Computed values

At the r2SCAN+rVV10 level, the etch step (*O)SiF3 + HF(g) + NH3(g) → *OH + NH3(g) + SiF4(g) (HF breaking the last Si-O back bond, with NH3 as the proton's relay; once the site has reacted with 2 HF) on (10-10) α-quartz SiO2 bearing 7.6 vicinal OH groups per nm² (supercell cross-section 1.31 nm²) (remark: not checked against measurements; a better way to the gas may need less) shows a desorption energy of both gaseous products of 1.18 eV.